Calculated properties

1. wurtzite BeO in P63mc, -1.5% uniaxial strain along [0001]: r²SCAN strain averaged over the two transverse directions 0.235 %
2. Zn₃HgS₄ in R3m: r2SCAN+SOC mean atomic volume 21.0 A^3/atom
3. AgNaBr₂ in R3̄m: HSE calculated smallest valence-to-conduction band gap at the same k-point 3.653 eV
4. ZnCdMgO₃ in P3m1: r²SCAN a 3.317 Å, length of lattice vector c 8.348 Å, calculated density 5.220 g cm⁻³, mean nearest-neighbour distance 1.997 Å, minimum distance from O to its nearest neighbors 1.940 Å, first-shell O bond distance (max.) 2.203 Å
5. VNa₂KO₄ in I4̄2m: GGA-PBEsol lowest zone-centre optic mode frequency (negative when imaginary) 106.3 cm^-1, ε_∞ (isotropic average) 2.858, zero-frequency electronic refractive index (directional average) 1.691, n_e − n_o 0.006
6. GaTl₃P₄ in Pm: HSE (remark: doubtful: it includes the strain energy of another functional's geometry) E_form 0.02 eV atom⁻¹
7. BaNi3Li2 in P6/mmm: GGA-PBEsol E_form 0.08 eV atom⁻¹
8. AgCuCdSnSe4 in I-4: PET-OMat-S (machine-learned potential) G_VRH 15.94 GPa, Hill-averaged Young's modulus 43.10 GPa, C11 61.50 GPa, C12 43.59 GPa, C13 41.65 GPa, C33 59.92 GPa
9. BaAg2Br8 in I422, +1% uniaxial strain along [110]: r²SCAN (remark: doubtful: it relaxed to a cell whose proportions differ from the given one's by over 8%) mean atomic volume 34.0 A^3/atom
10. BiCu₃Mg₂ in R3̄m: HISS calculated band gap 0.00 eV
11. InPd₂F₈ in C2/m, +1% uniaxial strain along [010]: r²SCAN a 8.975 Å, b-axis lattice constant 6.929 Å, length of lattice vector c 4.926 Å, calculated density 5.289 g cm⁻³, mean nearest-neighbour distance 1.972 Å, minimum distance from In to its nearest neighbors 2.063 Å
12. PdFe₄Hf in F4̄3m: MS1 net magnetic moment μ 1.45 Bohr magnetons per atom
13. Zn₂Cs₂AsSb in P6̄m2: mBJ calculated band gap 0.58 eV
14. AlGaNi₂ in Fm3̄m: SOGGA near-Fermi-level density of states (DOS, window half-width ≈ 0.2 eV) 0.422 states/eV per atom, mean carrier speed at the Fermi energy 7.154 10⁵ m/s
15. PbNa₂GeS₄ in I4̄2m: HSE highest zone-center phonon frequency of the computed cell 388.6 cm^-1
16. AgPd₂Hf in P4/mmm: HISS C44 66.11 GPa